compound & theory & remark & result \\
\hline
R-3m PtCoO2(0001) on Pmn21 Cu2HgSiS4(010) & r2SCAN+rVV10 & this method failed a lab check: work of separation & work of separation 2.57 J m⁻² \\
crystalline W$_3$NbC$_4$/amorphous Al$_2$O$_3$ & r2SCAN & a learned potential made the glass; this method failed its lab check & gate electrode EWF 4.131 eV \\
amorphous Sn$_{0.8}$Lu$_{0.2}$O$_{1.9}$ on a 4H-SiC substrate & dielectric-dependent PBE0 & a learned potential made the glass & calculated dielectric film band gap (E$_g$) 3.333 eV \\
Pmmn Cu3Al(001) on I-42m Cu2HgGeS4(110) & r2SCAN+rVV10 with HSE06 band edges & this method failed a lab check: a barrier's change between two metals on one substrate & barrier height Φ$_{Bn}$ 0.57 eV; barrier height Φ$_{Bp}$ 0.52 eV \\
cubic GaAs(110) deposited on cubic ZrOS(110) & r2SCAN+rVV10 with HSE06 band edges & - & VBO (GaAs − ZrOS) 2.02 eV; CBO (GaAs − ZrOS) -0.15 eV \\
interface between Cu$_3$Au(111) and Mo-terminated MoB$_2$(0001) (rhombohedral MoB$_2$ structure) & r2SCAN+rVV10 & - & work of separation 3.71 J m⁻²; work of adhesion W$_{ad}$ (at most 2γ_metal) 3.26 J m⁻²; angle of contact 0 °; metal–substrate distance 2.14 angstrom \\
interface of β-Al$_{0.25}$Ga$_{1.75}$O$_3$ with β-AlGaO$_3$ (substrate: β-Ga$_2$O$_3$($\bar{2}$01)) & a dielectric-dependent hybrid+SOC & - & CBO (β-AlGaO$_3$ − β-Al$_{0.25}$Ga$_{1.75}$O$_3$) 0.660 eV; calculated band gap E$_g$ of β-Al$_{0.25}$Ga$_{1.75}$O$_3$ 5.247 eV; calculated band gap E$_g$ of β-AlGaO$_3$ 6.054 eV \\
interface between Nb(110) and NaF(110) (rock salt structure) & r2SCAN+rVV10 & this method failed a lab check: a work of adhesion's change between two substrates & work of separation 0.92 J m⁻²; work of adhesion W$_{ad}$ (at most 2γ_metal) 0.92 J m⁻²; angle of contact 129 ° \\
PtGe2 on BP(001) & r2SCAN & - & energy per unit interface area 1.08 J m⁻² \\
half-Heusler YPtSb(110) deposited on cubic C(111) & r2SCAN+rVV10 with HSE06 band edges & - & VBO (YPtSb − C) 1.21 eV; CBO (YPtSb − C) -3.45 eV \\
P-3m1 NiTe2(0001) on P-3m1 Ta2C(0001) & r2SCAN+rVV10 & - & work of separation 2.68 J m⁻²; d$_{min}$ (film–substrate) 2.72 angstrom; ΔΦ (NiTe$_2$ relative to Ta$_2$C) -0.39 eV \\
cubic LaZn(100) on a tetragonal BiOF(001) substrate & r2SCAN+rVV10 & this method failed a lab check: work of separation & work of separation 1.38 J m⁻² \\
interface of Al$_{0.625}$Ga$_{0.375}$As with In$_{0.9375}$Al$_{0.0625}$P (substrate: GaAs(001)) & HSE06+SOC & - & CBO (In$_{0.9375}$Al$_{0.0625}$P − Al$_{0.625}$Ga$_{0.375}$As) -0.406 eV; VBO (Al$_{0.625}$Ga$_{0.375}$As − In$_{0.9375}$Al$_{0.0625}$P) 0.027 eV; calculated band gap E$_g$ of Al$_{0.625}$Ga$_{0.375}$As 1.955 eV; calculated band gap E$_g$ of In$_{0.9375}$Al$_{0.0625}$P 1.576 eV \\
Cr(110) on YAlO3(001) (orthorhombic perovskite structure) & r2SCAN+rVV10 with HSE06 band edges & - & barrier height Φ$_{Bn}$ 2.84 eV \\
RuB2 on 3C-SiC(110) & r2SCAN & - & energy per unit interface area 2.51 J m⁻² \\
tetragonal SrGa$_4$(101) on a β-Ba$_2$TiO$_4$(010) substrate & r2SCAN+rVV10 & - & d$_{min}$ (film–substrate) 2.34 angstrom; dipole potential step across the interface 1.44 eV \\
tetragonal Ti$_3$Ge(110) on a cubic CdTe(110) substrate & r2SCAN+rVV10 & this method failed a lab check: work of separation & work of separation 1.37 J m⁻² \\
Ni$_2$Ge contact to Cd$_2$SeTe(110) & r2SCAN with HSE06 band edges & this method failed a lab check: a barrier's change between two contacts on one III–V crystal; this method failed a lab check: a barrier's change between two nitrides or other such compounds on Si or Ge & barrier height Φ$_{Bn}$ -0.08 eV; barrier height Φ$_{Bp}$ 1.17 eV \\
interface between Sb(0001) and CaZrO$_3$(001) (orthorhombic perovskite structure) & r2SCAN+rVV10 & this method failed a lab check: a work of adhesion's change between two substrates & work of separation 0.34 J m⁻²; work of adhesion W$_{ad}$ (at most 2γ_metal) 0.34 J m⁻²; angle of contact 82 ° \\
interface between Zn(0001) and ZnO(11$\bar{2}$0) (wurtzite structure) & r2SCAN+rVV10 & - & metal–substrate distance 2.08 angstrom \\
P4/nmm ZrSiSe(001) on C2/m Zn2V2O7(110) & r2SCAN+rVV10 with HSE06 band edges & this method failed a lab check: a barrier's change between two metals on one substrate & barrier height Φ$_{Bn}$ 0.50 eV; barrier height Φ$_{Bp}$ 2.95 eV \\
tetragonal Ta$_2$Ni(101) on a wurtz-stannite Cu$_2$HgSiS$_4$(010) substrate & r2SCAN+rVV10 & this method failed a lab check: work of separation & work of separation 2.82 J m⁻² \\
monolayer SnS on Ti3C2Cl2 & r2SCAN+rVV10 & - & W$_{ad}$ (unrelaxed) 0.257 J m⁻²; interlayer spacing at the contact 3.375 angstrom; contact work function 4.535 eV; vacuum-level shift ΔE$_{vac}$ upon sheet adsorption 0.035 eV \\
PtTe$_2$ contact to α-Ga$_2$O$_3$(0001) & r2SCAN with HSE06 band edges & this method failed its lab check & barrier height Φ$_{Bn}$ 2.43 eV; barrier height Φ$_{Bp}$ 2.20 eV \\